Simulation summary

According to r²SCAN molecular dynamics, the Sb PKA in cubic GaSb (space group F-43m, No. 216) (primary knock-on atom with 4 bonds to Ga, initial velocity along [-0.08 -1 -0.75], 33° from head-on with a bonded neighbor, aimed 0.7 Å wide of the Sb atom 4.3 Å ahead, 144-atom system at 0 K) has a greatest kinetic energy of any other atom (after a recoil of 6.91 eV) of 2.2 eV, a greatest kinetic energy of any other atom (after a recoil of 8.29 eV) of 2.5 eV, a greatest kinetic energy of any other atom (after a recoil of 9.95 eV) of 2.9 eV, a greatest kinetic energy of any other atom (after a recoil of 11.9 eV) of 3.4 eV, a greatest kinetic energy of any other atom (after a recoil of 14.3 eV) of 4.0 eV and a greatest kinetic energy of any other atom (after a recoil of 15.7 eV) of 4.3 eV. At the r²SCAN molecular dynamics level, the Al PKA in hexagonal AlN (space group P6_3mc, No. 186) (wurtzite phase, PKA bonded to 4 N, 192 atoms, T = 0 K, launched ~3° off [10-10] and 59° off the vector to a bonded neighbor, aimed to miss the N atom 3.6 Å ahead by 0.5 Å) shows a greatest kinetic energy of any other atom (after a recoil of 11.9 eV) of 2.8 eV, a greatest kinetic energy of any other atom (after a recoil of 14.3 eV) of 3.1 eV, a greatest kinetic energy of any other atom (after a recoil of 17.2 eV) of 3.5 eV, a greatest kinetic energy of any other atom (after a recoil of 20.6 eV) of 3.7 eV, a greatest kinetic energy of any other atom (after a recoil of 24.8 eV) of 4.0 eV and a greatest kinetic energy of any other atom (after a recoil of 29.7 eV) of 4.3 eV. According to r²SCAN molecular dynamics, the O PKA in HfO2 (monoclinic baddeleyite, a < b < c, β = 99°, bonded to 4 Hf, 192-atom supercell at 0 K, recoil about 3° off a bond axis, pointing away from that neighbour, 43° from pointing at a bonded neighbour, 129° from the c axis, impact parameter 0.9 Å to the O atom 3.7 Å ahead) has a greatest kinetic energy of any other atom (after a recoil of 32.6 eV) of 3.2 eV and a greatest kinetic energy of any other atom (after a recoil of 35.7 eV) of 3.6 eV. At the r²SCAN molecular dynamics level, the W PKA in WSe2 (2H polytype, 6-fold Se-coordinated, 150-atom supercell at 0 K, r2SCAN+rVV10 lattice constants, recoil ~3° off a bond axis, pointing towards that neighbour, 3° from the nearest bond direction, 131° from the c axis, impact parameter 0.1 Å to the Se atom 2.5 Å ahead) shows a greatest kinetic energy of any other atom (after a recoil of 6.91 eV) of 3.1 eV, a greatest kinetic energy of any other atom (after a recoil of 9.95 eV) of 4.9 eV, a greatest kinetic energy of any other atom (after a recoil of 11.9 eV) of 6.1 eV, a greatest kinetic energy of any other atom (after a recoil of 14.3 eV) of 7.6 eV, a greatest kinetic energy of any other atom (after a recoil of 15.7 eV) of 8.5 eV and a greatest kinetic energy of any other atom (after a recoil of 17.2 eV) of 9.6 eV.